When H2O adsorbed on Ir(111) already carrying 7.8 CO adsorbates per square nanometre (surface cell area 1.03 nm²) is calculated with optB88-vdW//rev-vdW-DF2 (remark: the same calculation in rev-vdW-DF2 missed its lab check on clean surfaces), the adsorption energy E_ads (negative = bound) is -0.33 eV.
When an O atom (in HOZn; bonded to H and Zn, and to Zn of the surface) of the adsorbed product of the step O-ZnEt* + OH → O-Zn(OH)* + Et (earlier: ZnEt2 binds at O-H and loses Et as C2H6) on hydroxyl-terminated wurtzite ZnO(0001) with bridging OH at a surface density of 5.6 nm⁻² (coverage = 0.92/nm2) is calculated with r2SCAN+rVV10 (remark: the slab has an unscreened polarization field; the product may have lower forms), the O–H bond length is 0.96 Å, the O–Zn bond length is 1.94 Å, the adsorbate–surface O–Zn bond length is 2.02 Å and the height above the topmost non-hydrogen atom of the adsorbate-free surface is 0.7 Å.
We ran HISS on interstitial H at the interfaces of SiO2 on both polar surfaces of Al0.25Ga0.75N (2.4 Å into the amorphous SiO2 from interface 1, the metal face, (0001), of Al0.25Ga0.75N against SiO2, bonded to 1 O at charge +1, bonded to 1 Al + 1 Si at charge -1) (remark: one site in one model; a metastable level in HSE06; the H stays a proton, with its electrons on the stack's own atoms; its depth differs with its charge; the same calculation in HSE06 missed its lab check) and found that its Et − Ev (0/-1), Al0.25Ga0.75N is 2.21 eV.
When the reaction PH3(g) + Cl* → PH2* + HCl(g) (exchange with a surface group; the two bonds swap partners) at a surface Ge atom on Cl-passivated Ge(110) (1.36 nm² surface cell) is calculated with transition-state theory on ωB97M-V//r2SCAN+rVV10 with a CCSD(T) cluster correction (remark: not checked against measurements; includes the strain of a crowded layer), the common logarithm of the barrier-crossing frequency per free site, in s⁻¹, from the gas at 1 Torr and 300 °C is -16.3, the common logarithm of the barrier-crossing frequency per free site, in s⁻¹, from the gas at 1 Torr and 400 °C is -13.6, the common logarithm of the barrier-crossing frequency per free site, in s⁻¹, from the gas at 1 Torr and 500 °C is -11.6, the log₁₀ of the first-order rate constant for reaction from the adsorbed state, in s⁻¹, at 300 °C is -9.4 and the log₁₀ of the first-order rate constant for reaction from the adsorbed state, in s⁻¹, at 400 °C is -6.6.
When a pair made of substitutional As and an interstitial Cl atom in Si-I (spin state with total moment 0 μB for defect charge +2 and 1 μB for defect charge +1) is calculated with HISS (remark: one charge is never the lowest (negative U); the pair isn't bound at some charges; this method missed its lab check), the (2+/+) double donor level above the valence band is 0.84 eV and the (2+/+) double donor level below the conduction band is 0.58 eV.
We ran transition-state theory with Eckart tunneling on ωB97M-V//ωB97X-D3(BJ) on the gas-phase reaction Hf(CH3)2Cp2 + HOSiH2OSiH2OH → Hf(OSiH2OSiH2OH)(CH3)Cp2 + CH4 (path: direct proton transfer from the second OH; second reactant: a molecular model of a pair of neighbouring silanols; surface modeled: silica) (remark: not checked against measurements) and found that its log10 of the reaction efficiency k/k_coll at 100 °C in the high-pressure limit is -9.2, its log10 of the reaction efficiency k/k_coll at 200 °C in the high-pressure limit is -9.0, its log10 of the reaction efficiency k/k_coll at 300 °C in the high-pressure limit is -8.9 and its log10 of the reaction efficiency k/k_coll at 400 °C in the high-pressure limit is -8.8.
When a Fe-for-Al substitution in CuAu-I GaAlAs2 (ordered alloy) is calculated with DD-RSH-CAM (remark: unreliable, as a larger cell changes the relaxation energy greatly; this method missed its lab check on levels), the Franck-Condon shift dFC for capture of an electron by a center of charge 0 is 0.13 eV and the average phonon energy ⟨ħω⟩ for electron trapping at a defect of charge 0 is 32 meV.
We ran RPBE on an atom of tungsten replacing scandium at the coincidence interface joining the (111) face of Al3Sc to the (0001) face of ruthenium (Γ = 1/0.87 atoms/nm², 3:13 interface supercell, twisted by 16.1°, Ru lattice strained 2.7% and 2.7%) (remark: the same calculation in r2SCAN missed its lab check; an idealized interface, with no sites tried inside the Ru; the conductor would break within itself first) and found that its Rice-Wang change in work of separation per solute atom, solute on the Ru fracture surface (negative if embrittling) is 2.84 eV.
We ran TASK on r2SCAN geometries on BP (F-43m) at a substitutional Mg doping level of 6.7×10²⁰ cm⁻³ (B-site dopant fraction x = 1.56%) (regularly spaced neutral dopants, constrained to the pristine r2SCAN cell, no SO coupling) (remark: not checked against measurements; its carriers are neither clearly free nor bound) and found that its energy shift of the bottom of the conduction band on doping, with the cores of the host atoms lined up is 0.051 eV, its spectral weight PKm(k) of the conduction band edge state is 96 % and its atom-projected weight of Mg at the conduction band edge EC is 0.4 %.
When V_O defect in amorphous Ga-Zn oxide, Ga/Zn = 1/5 (sample #1 (150 atoms), Fermi level at the CBM, relative to ½O2) is calculated with HISS (remark: a learned potential made the glass; not checked against measurements), the defect formation energy at the lowest-energy site, q = 0 is 3.34 eV.
When a Bi monomer on bare GaAs(110) is calculated with transition-state theory on rev-vdW-DF2 with r2SCAN+rVV10's prefactor (remark: the same calculation in r2SCAN+rVV10 missed its lab check on barriers), the hop frequency per pathway in the second easiest direction at 25 °C is 6.2e-09 s⁻¹, the hop frequency per pathway in the second easiest direction at 100 °C is 8.6e-05 s⁻¹, the hop frequency per pathway in the second easiest direction at 250 °C is 4.5 s⁻¹ and the hop frequency per pathway in the second easiest direction at 400 °C is 1900 s⁻¹.
We ran PBEsol on HSE06 geometries on an Ir-for-Hf substitution in monoclinic HfO2 (charge state +2, total spin 3/2, approximate point group C1) (remark: the ground state is unsure) and found that its spin population summed over all Hf atoms is 0.05 electrons, its spin population summed over all Ir atoms is 1.44 electrons and its spin population summed over all O atoms is 1.51 electrons.
When an O atom (neighbours Ga at 1.94 Å (which has 5 O), Ga at 1.96 Å (4 O), In at 2.20 Å (4 O), In at 2.54 Å (6 O); 2.74 Å from the defect) at an O vacancy with one H 2.8 Å away (charge 0; as H on metal; the missing O was bonded to 1 In, 1 Ga and 2 Zn; the metals nearest to the vacant site are Ga at 2.0 Å, In at 2.0 Å, Zn at 2.2 Å, Zn at 2.5 Å and In at 3.6 Å) in a-InGaZnO (In:Ga:Zn = 3:2:1) is calculated with HSE06 on r2SCAN geometries (remark: a learned potential made the glass; it may ionize in a larger cell; this form is never the stable one in HSE06), the spin-up minus spin-down s-electron count in the atomic PAW sphere is 0.014 electrons and the p-electron spin moment of the atom within its PAW sphere is 0.084 electrons.
When Sc on Al's site in rhombohedral LaAlO3 in R-3c (in its lowest form at each charge) is calculated with HSEsol (remark: rough, as the host's stress is far from linear; not checked against measurements), the lowest principal elastic dipole moment at charge 0 (positive sign: defect expands the lattice) is 14.5 eV, the median of the three elastic dipole tensor eigenvalues for the defect with charge 0 (positive when the crystal tends to expand) is 16.8 eV and the largest eigenvalue of the defect force-dipole tensor at charge 0 (positive when the defect expands the lattice) is 16.8 eV.
When the perfect fcc lattice of copper (T = 0 K, pulled ⊥ (553), fixed transverse lattice, no shear, minimal cell (no slip possible), σ > 0 in tension) is calculated with GGA-PBEsol, the normal stress at 30% strain is 24.1 GPa and the normal stress at 33% strain is 23.1 GPa.
We ran HSE06 hybrid DFT on As on Zn's site in MgZnSe2 in P-4m2 (an ordered alloy) and found that its nearest-neighbour As–Se distance, charge state -1 is 2.56 Å and its As displacement from the ideal lattice site, charge state -1 is 0.93 Å.
We ran r2SCAN-D4//ωB97X-D3(BJ) on the gas-phase dissociative ionization e⁻ + AlCl2(NMe2) → AlCl2 + NMe2⁺ (rearranged) + 2 e⁻ (remark: not checked against measurements) and found that its thermochemical threshold at 0 K is 9.68 eV.
We ran HSE06 hybrid DFT on a pair made of a vacant O site and a vacant O site in zircon (ZrSiO4) (charge +1, spin 1/2, about C2v symmetry, nucleus: Si with 4 O at 1.63 to 1.65 Å, 5.47 Å from the atom with the most spin, mean of 2 alike) (remark: the isotropic part lacks core polarization) and found that its ²⁹Si principal hyperfine coupling constant (smallest in magnitude) is -10.8 MHz, its middle principal silicon-29 HFC value by magnitude is -10.9 MHz and its ²⁹Si principal hyperfine coupling constant of largest magnitude is -12.2 MHz.
When Hf(NMe2)4 adsorbed on bare β-Si3N4(10-10) (non-dissociative adsorption, θ = 0.76 nm⁻²) is calculated with RPBE-D3//r2SCAN+rVV10 (remark: not checked against measurements; at best metastable, as a reacted form is lower in r2SCAN+rVV10; a bond of the surface opens), the adsorption energy (negative if bound) is -4.47 eV.
When the reaction SiH2Cl2* → SiH2Cl* + Cl* on Ni/Si-terminated NiSi(111) precovered with 8.6 CO per nm² (1.16 nm² cell) is calculated with harmonic transition-state theory on optB88-vdW//rev-vdW-DF2 (remark: the same calculation in rev-vdW-DF2 missed its lab check on clean surfaces' barriers; the surface itself rearranges; the layer rearranges into a higher form than its reference, and a lower one may exist; the barrier may be too high, as the path starts above the reactants' lowest state), the base-10 logarithm of the per-site reverse rate constant in s⁻¹ at 300 °C and unit coverages is -17.6.
We ran r2SCAN+rVV10 on rock salt GaN with Mg on 6.25% of the cation sites and W on 2.08% of the cation sites (stress-free, one quasi-random Ga44Mg3WN48 cell) (remark: not checked against measurements) and found that its lattice parameter a is 4.223 Å.
We ran r2SCAN+rVV10 on the etch step HF(g) → F (on 1 In) + H (on 1 O) (HF splitting its H-F bond, starting over In and O) on fluorinated bixbyite In2O3(111), F areal density 10.1 × 10¹⁴ cm⁻² (1.78 nm² surface cell) (remark: the surface has many forms, and lower ones may exist) and found that its ZPE correction to Ea (from the adsorbed state) is -0.03 eV, its zero-point vibrational energy correction to the TS energy, with separated reactants as the zero of energy is 0.02 eV, its change in zero-point energy on adsorption, before reaction is 0.05 eV and its zero-point contribution to the reaction energy, referenced to the separated reactants and taken to the product is 0.09 eV.
When O2 on the P-dimer-terminated InP(100)-(2×2) surface with one H on each dimer (non-dissociative adsorption, θ = 0.72 nm⁻²) is calculated with rev-vdW-DF2//r2SCAN+rVV10 (remark: not checked against measurements; a bond of the surface opens), the adsorption energy (negative if bound) is -1.51 eV.
When solid Ru(C16H20) (C16H20 has SMILES CC(C)(c1ccc[cH-]1)C(C)(C)c1ccc[cH-]1) (12 formula units per primitive cell of the P21/c molecular crystal) is calculated with PBE0-D4//rev-vdW-DF2 (remark: the same calculation in rev-vdW-DF2 missed its lab check on differences between like compounds), the electronic sublimation energy (no vibrational corrections) is 94.1 kJ/mol, the subl. enthalpy (298 K, ΔE_static − 2RT approximation) is 89.1 kJ/mol and the static sublimation energy (D4 dispersion term only) is 102.5 kJ/mol.